Computed values

[r2SCAN meta-GGA] tetragonal Ba4 In1 Mg1 in P4/mmm, #123, neutral barium monovacancy (4-fold site), supercell of 24 atoms: mean radial displacement of the defect's first coordination shell (positive outward) = -0.372 Å, largest host-atom relaxation distance = 0.385 Å
[r2SCAN meta-GGA] tetragonal Ag1 In1 Te2 in P-4m2, #115, neutral silver monovacancy, supercell of 32 atoms: mean radial displacement of the defect's first coordination shell (positive outward) = -0.204 Å, largest host-atom relaxation distance = 0.216 Å
[r2SCAN meta-GGA] trigonal Au1 In2 La3 Mg3 in P31m, #157, neutral indium monovacancy, supercell of 27 atoms: mean radial displacement of the defect's first coordination shell (positive outward) = 0.013 Å, largest host-atom relaxation distance = 0.121 Å
[r2SCAN meta-GGA] Hg4ZnSe2Te3 in Cm, neutral Hg vacancy (site 2 of 4), 30-atom cell: mean radial displacement of the defect's first coordination shell (positive outward) = -0.316 Å, largest host-atom relaxation distance = 0.350 Å
[r2SCAN+rVV10] Sn2Pt2SSe7 in P1, neutral Pt vacancy (next to 6 Se), 36-atom cell: mean radial displacement of the defect's first coordination shell (positive outward) = -0.131 Å, largest host-atom relaxation distance = 0.596 Å
[r2SCAN meta-GGA] tetragonal Bi2 Ca2 Cs1 Rb1 in P4mm, #99, neutral rubidium monovacancy, supercell of 24 atoms (remark: doubtful: a label or description may not fit the structure that was computed): mean radial displacement of the defect's first coordination shell (positive outward) = -0.017 Å
[r2SCAN meta-GGA] tetragonal Ga4 Ir1 Pt3 Sr2 in P-4m2, #115, neutral gallium on the platinum site (4-fold site), supercell of 30 atoms: mean radial displacement of the defect's first coordination shell (positive outward) = 0.016 Å, largest host-atom relaxation distance = 0.081 Å
[r2SCAN meta-GGA] triclinic Cd3 S1 Te5 Zn3 in P1, #1, neutral cadmium monovacancy (site 1 of 3), supercell of 24 atoms: mean radial displacement of the defect's first coordination shell (positive outward) = -0.203 Å, largest host-atom relaxation distance = 0.246 Å
[r2SCAN meta-GGA] monoclinic As2 Ga3 In3 Sb4 in Cm, #8, neutral arsenic monovacancy (next to 3 Ga and 1 In), supercell of 36 atoms: mean radial displacement of the defect's first coordination shell (positive outward) = -0.282 Å, largest host-atom relaxation distance = 1.761 Å
[r2SCAN meta-GGA] monoclinic Ca1 Rh9 Y2 in C2/m, #12, neutral rhodium monovacancy (site 1 of 3), supercell of 36 atoms: mean radial displacement of the defect's first coordination shell (positive outward) = -0.055 Å, largest host-atom relaxation distance = 0.124 Å
[r2SCAN meta-GGA] hexagonal C1 Cr2 Zn1 in P63/mmc, #194, neutral carbon monovacancy, supercell of 32 atoms (remark: doubtful): mean radial displacement of the defect's first coordination shell (positive outward) = -0.160 Å, largest host-atom relaxation distance = 0.160 Å
[r2SCAN+D3(BJ)] tetragonal Cl1 H1 Li2 O1 in P4mm, #99, neutral hydrogen monovacancy, supercell of 40 atoms: mean radial displacement of the defect's first coordination shell (positive outward) = 0.115 Å, largest host-atom relaxation distance = 0.120 Å